Calculated properties

- RhIr3O8 in Cmmm, Cl substituting for O (site 2 of 3), 1 in 16: PBEsol energy of substitution 2.89 eV
- hexagonal B1 P1 in P6_3/mmc, No. 194, isolated sheet, 2L: LDA CBM depth below vacuum 5.23 eV
- tetragonal Ba2 S3 in I4_1md, No. 109, (110) slab, 8.3 Å slab: PBEsol ionisation energy 4.46 eV
- β-MgCl2 in P-3m1, neutral Li interstitial, under +1% of biaxial strain in the (0001) plane, 27-atom cell, Mg-rich: rVV10 E_f 1.25 eV
- orthorhombic Cu1 Na1 Se1 in Cmme, No. 67, neutral Na monovacancy, 24-atom supercell at +0.8% equibiaxial strain parallel to (110), pure elements as reservoirs: PBE E_f 1.29 eV
- tetragonal Ag2 Si2 Sr1 in I4/mmm, No. 139: vdW-DF-C09 D(E) averaged from about 0.2 eV below to about 0.2 eV above EF 0.294 states/eV per atom
- Ge1 O2, slab model of the (001) surface, approx. thickness 7 Å, Hf instead of the outermost Ge: PBEsol CBM depth below vacuum 2.41 eV
- monoclinic ordered W0.5Mo0.5O3 in Pc, No. 7, Ta atom occupying a W lattice site, 1-in-4 replacement: revPBE (remark: doubtful: the moment doesn't fit the electron count, so bands are partly filled on this k-mesh) total magnetization of the cell 0.550 μB, maximum local spin moment 0.062 μB